Compound	Space group	Method	Remark	Result
Zn2PbBaF8	I-4	DFT (r2SCAN)	-	electron effective mass 0.81 m₀
Ga6Ca5Sr	Cmmm	DFT (r2SCAN)	-	mean Bader charge on strontium atoms 1.25 e; mean Bader charge on calcium atoms 1.31 e; mean Bader charge on gallium atoms -1.30 e
SnIn6Ba2	P-3m1	DFT (r2SCAN)	metallic, and in good metals electrons carry most of the heat	K/μ 2.01; longitudinal acoustic velocity 3.11 km s⁻¹; shear sound velocity 1.70 km s⁻¹; mean sound velocity vm 1.90 km s⁻¹; ΘD 182 K; κ_min 0.37 W/m-K
K2SCl6	Fm-3m	r2SCAN+rVV10	-	average volume per atom 24.7 Å^3/atom
Co6HfSc5	Cmmm	DFT (r2SCAN)	-	shortest Hf–Co bond length 2.69 Å; shortest Sc–Co bond length 2.70 Å
Ba3In4Al2	C2/m	DFT (r2SCAN)	-	ΔHf -0.49 eV atom⁻¹
silicon diselenide (SiSe2)	P2_1/c	r2SCAN+rVV10	-	electron effective mass along [100] 0.27 m₀; me* along b 1.2 m₀; effective electron mass in the c direction 6.9 m₀
Sn2AgCuBa	I-4m2	DFT (r2SCAN)	-	absolute value of eQV_zz/h at the copper nucleus 2.96 MHz; position of the highest-frequency peak in the copper NQR spectrum 1.48 MHz; silver electric field gradient (Vzz) -0.91 ×10²¹ V/m²; Ag quadrupolar asymmetry parameter ηQ 0.00; tin electric field gradient (Vzz) 10.9 ×10²¹ V/m²; Sn quadrupolar asymmetry parameter ηQ 0.05